- tin diselenide (SnSe2) [I-42d], (110) face, 22.3 Å thin film: HSE06@PBE ionization potential 6.80 eV
- ordered HfSe0.75S1.25 [Cm], two-dimensional structure, number of layers: 2: r2SCAN+rVV10 ionization potential 6.21 eV
- ordered Ge0.5Si0.5O2(100) surface [Cmmm], 9.1 Å thin film: SCAN ionization potential 8.19 eV
- Pb3C2Ge(11-20) surface [P3m1], 8.0 Å thin film: GGA-PBE ionization potential 4.21 eV